Simulation summary

gaseous BH2(CF3), name: (trifluoromethyl)borane
functional: ωB97M-V//ωB97X-D3(BJ)
weight of B-centered 2p orbitals in the relaxed anion's excess-electron orbital: 84 %
weight of C-centered 2p orbitals in the relaxed anion's excess-electron orbital: 5 %
weight of F-centered 2p orbitals in the relaxed anion's excess-electron orbital: 5 %
root-mean-square orbital radius r_rms of the excess electron (relaxed anion): 1.8 Å